DFT results

| formula | case | functional | remark | binding energy to the surface (negative if bound) [eV] |
|---|---|---|---|---|
| 1,3-dimethylimidazol-2-ylidene adsorbed on dried amorphous SiO2, with strained, exposed Si and 1.4 free OH per nm² | coverage 0.69 × 10¹⁴ cm⁻², molecular state | rev-vdW-DF2//r2SCAN+rVV10 | the same calculation in r2SCAN+rVV10 missed its lab check; one small patch, and a learned potential made the glass; the surface is metastable, as it has a lower form | -2.75 |